First-principles data

isolated system of one neutral chlorine atom and one neutral rhodium atom, lowest electronic state found, head-on collision, by centre-of-mass energy | scalar-relativistic r2SCAN (remark: not checked against measurements) | distance of closest approach (at 1 eV): 1.660 Å | distance of closest approach (at 3 eV): 1.592 Å | distance of closest approach (at 10 eV): 1.446 Å | distance of closest approach (at 30 eV): 1.251 Å | distance of closest approach (at 100 eV): 1.008 Å | distance of closest approach (at 300 eV): 0.793 Å
isolated system of one neutral helium atom and one neutral lanthanum atom, lowest electronic state found, head-on collision, by centre-of-mass energy | scalar-relativistic Hartree-Fock (remark: not checked against measurements) | distance of closest approach (at 1000 eV): 0.2958 Å | distance of closest approach (at 3000 eV): 0.1728 Å
an isolated pair of neutral Si and Zn atoms, lowest electronic state found, head-on collision, by centre-of-mass energy | scalar-relativistic r2SCAN (remark: not checked against measurements) | distance of closest approach (at 1 eV): 1.786 Å | distance of closest approach (at 3 eV): 1.653 Å | distance of closest approach (at 10 eV): 1.425 Å | distance of closest approach (at 30 eV): 1.166 Å | distance of closest approach (at 100 eV): 0.894 Å | distance of closest approach (at 300 eV): 0.686 Å
an isolated pair of neutral H and Ba atoms, lowest electronic state found, head-on collision, by centre-of-mass energy | scalar-relativistic r2SCAN (remark: not checked against measurements) | distance of closest approach (at 1000 eV): 0.2156 Å | distance of closest approach (at 3000 eV): 0.115 Å
isolated system of one neutral argon atom and one neutral rubidium atom, lowest electronic state found, head-on collision, by centre-of-mass energy | scalar-relativistic Hartree-Fock (remark: not checked against measurements) | distance of closest approach (at 1000 eV): 0.542 Å | distance of closest approach (at 3000 eV): 0.3667 Å
isolated system of one neutral lithium atom and one neutral ruthenium atom, lowest electronic state found, head-on collision, by centre-of-mass energy | scalar-relativistic Hartree-Fock (remark: not checked against measurements) | distance of closest approach (at 1 eV): 1.903 Å | distance of closest approach (at 3 eV): 1.586 Å | distance of closest approach (at 10 eV): 1.236 Å | distance of closest approach (at 30 eV): 0.966 Å | distance of closest approach (at 100 eV): 0.707 Å | distance of closest approach (at 300 eV): 0.500 Å
isolated system of one neutral copper atom and one neutral tin atom, lowest electronic state found, head-on collision, by centre-of-mass energy | scalar-relativistic ωB97M-V (remark: not checked against measurements) | distance of closest approach (at 1000 eV): 0.625 Å | distance of closest approach (at 3000 eV): 0.4516 Å
an isolated pair of neutral Se and Cs atoms, lowest electronic state found, head-on collision, by centre-of-mass energy | scalar-relativistic r2SCAN (remark: not checked against measurements) | distance of closest approach (at 1000 eV): 0.683 Å | distance of closest approach (at 3000 eV): 0.4794 Å
an isolated pair of neutral Be and Na atoms, lowest electronic state found, head-on collision, by centre-of-mass energy | scalar-relativistic PBE0 (remark: not checked against measurements) | distance of closest approach (at 1000 eV): 0.2092 Å | distance of closest approach (at 3000 eV): 0.1113 Å
an isolated pair of neutral O atoms, lowest electronic state found, head-on collision, by centre-of-mass energy | scalar-relativistic CCSD(T) (remark: not checked against measurements) | distance of closest approach (at 1 eV): 0.932 Å | distance of closest approach (at 3 eV): 0.903 Å | distance of closest approach (at 10 eV): 0.832 Å | distance of closest approach (at 1000 eV): 0.2492 Å | distance of closest approach (at 3000 eV): 0.1376 Å
isolated system of one neutral silicon atom and one neutral platinum atom, lowest electronic state found, head-on collision, by centre-of-mass energy | scalar-relativistic ωB97M-V (remark: not checked against measurements; lacks spin-orbit coupling, which matters here) | distance of closest approach (at 1 eV): 1.604 Å | distance of closest approach (at 3 eV): 1.556 Å | distance of closest approach (at 10 eV): 1.442 Å | distance of closest approach (at 30 eV): 1.272 Å | distance of closest approach (at 100 eV): 1.038 Å | distance of closest approach (at 300 eV): 0.809 Å
isolated system of one neutral strontium atom and one neutral ruthenium atom, lowest electronic state found, head-on collision, by centre-of-mass energy | scalar-relativistic PBE0 (remark: not checked against measurements) | distance of closest approach (at 1 eV): 1.856 Å | distance of closest approach (at 3 eV): 1.743 Å | distance of closest approach (at 10 eV): 1.567 Å | distance of closest approach (at 30 eV): 1.370 Å | distance of closest approach (at 100 eV): 1.127 Å | distance of closest approach (at 300 eV): 0.905 Å
isolated system of one neutral aluminum atom and one neutral technetium atom, lowest electronic state found, head-on collision, by centre-of-mass energy | scalar-relativistic CCSD(T) (remark: not checked against measurements) | distance of closest approach (at 3000 eV): 0.3421 Å
isolated system of one neutral yttrium atom and one neutral cadmium atom, lowest electronic state found, head-on collision, by centre-of-mass energy | scalar-relativistic r2SCAN (remark: not checked against measurements) | distance of closest approach (at 1 eV): 2.370 Å | distance of closest approach (at 3 eV): 2.127 Å | distance of closest approach (at 10 eV): 1.803 Å | distance of closest approach (at 30 eV): 1.495 Å | distance of closest approach (at 100 eV): 1.179 Å | distance of closest approach (at 300 eV): 0.927 Å
isolated system of one neutral chlorine atom and one neutral mercury atom, lowest electronic state found, head-on collision, by centre-of-mass energy | scalar-relativistic PBE0 (remark: not checked against measurements) | distance of closest approach (at 1 eV): 1.916 Å | distance of closest approach (at 3 eV): 1.804 Å | distance of closest approach (at 10 eV): 1.605 Å | distance of closest approach (at 30 eV): 1.373 Å | distance of closest approach (at 100 eV): 1.091 Å | distance of closest approach (at 300 eV): 0.851 Å
an isolated pair of neutral Zn and Ba atoms, lowest electronic state found, head-on collision, by centre-of-mass energy | scalar-relativistic MP2 (remark: not checked against measurements) | distance of closest approach (at 1000 eV): 0.652 Å | distance of closest approach (at 3000 eV): 0.4634 Å